Within HSE06, Li2UTe3 (C2/m) is found to have a calculated bandgap of 1.26 eV. Within LDA, the (101) surface of tetragonal scheelite BiVO4 (I41/a) (9.3 Å film) is found to have an electron affinity (EA) of 3.91 eV. Within r2SCAN+rVV10, CsCl-type YAl is found to have a near-Fermi-level density of states (DOS, window half-width ≈ 0.2 eV) of 0.323 states/eV per atom and an avg. Fermi velocity vF of 6.097 10⁵ m/s. Within r2SCAN, the (001) surface of Ba4PdAu (C2/c) (12.7 Å film) is found to have a specific surface energy of 0.33 J m-2. Within HSE06, Zn substituting for Ga in chalcopyrite AgGaSe2 (1 in 10) is found to have a calculated largest gap near EF of 1.375 eV and a calculated highest occupied to lowest unoccupied eigenvalue gap of 0.000 eV. In experiments on undoped AgGaSe2 (I-42d), the band gap is 1.83 eV (direct). the tetragonal Ti2FeCoSb2(110) surface (I-42d) (6.2 Å film) was studied in WC, where its net magnetization equals 0.18 μB/atom. monoclinic AgZnGaTe3 (Cm) was studied in SCAN (remark: doubtful: the gap is so narrow that the bands may be inverted), where its directionally averaged hole effective mass (harmonic mean) equals 0.106 m0. triclinic ordered CdSi0.5Ge0.5P0.5As1.5 (P1) was studied in vdW-DF-C09, where its ΔH_mix relative to Cd2Si2PAs3 (C2) and Cd2Ge2PAs3 (C2) equals 0.659 meV atom⁻¹. Mo substituting for Hf (site 2 of 2) in Hf2Zr2WC5 (R3m) (1 in 6) was studied in HSE06 (remark: doubtful: the cells may differ in a second way, such as a distortion that only some of them made, so their differences needn't come from the stated change), where its substitution energy E_sub equals 2.24 eV. the trigonal Hf3C2N(10-10) surface (P-3m1) (8.4 Å film) was studied in r2SCAN+SOC, where its calculated bandgap equals 0.00 eV. Within r2SCAN, Pb substituting for Tl (site 1 of 2) in KNaTl2Br4 (P2/m) (1 in 8) is found to have a cell parameter a of 8.001 Å, a lattice parameter b of 4.372 Å, a cell parameter along the c axis of 8.151 Å, an average distance from the dopant site to its 6 nearest neighbors of 3.361 Å and a ΔV/V (per-atom volumes) of -0.192 %. YbSb2O4Br (P4/mmm) was studied in HSE06, where its near-Fermi-level density of states (DOS, window half-width ≈ 0.4 eV) equals 0.220 states/eV per atom. A neutral H self-interstitial in rhombohedral YHBr2 (R3m) (28-atom cell, from the pure elements) was studied in PET-OMat-S+D3(BJ) (machine-learned potential), where its E_f equals 1.52 eV. A neutral Ti vacancy (site 2 of 3) in Ti5In2 (C2/m) (28-atom cell, Ti-rich) was studied in HSE06 (remark: doubtful: it includes the strain energy of another functional's geometry), where its E_f equals 2.20 eV. Within r2SCAN, orthorhombic BaPb3Mg2F12 (Amm2) (remark: doubtful) is found to have a me* of 1.01 m0. Within SevenNet-l3i5 (machine-learned potential), monoclinic Zr8Ir3Rh3Co2 (Cm) is found to have a formation energy per atom of -0.71 eV atom⁻¹.